formula & functional & share of the positive part of the expansion at 300 K that modes with a negative Grüneisen parameter cancel, by r2SCAN [%] & mean linear thermal expansion at 300 K in the full quasi-harmonic approximation by r2SCAN [10⁻⁶/K] & experiment \\
\hline
B1 ZrN & r2SCAN & 0.00 & 6.9 & linear thermal expansion coefficient = 7.24 10⁻⁶/K (fcc) \\